At the PET-OMAD-S+D3(BJ) (machine-learned potential) level, rock-salt magnesium selenide (Fm-3m) ((110)-plane biaxial strain: +4.5%) shows a volume per atom of 21 Å³/atom. At the PET-OMat-S (machine-learned potential) level, GdCuO2 (P63/mmc) shows a volume per atom of 16 Å³/atom.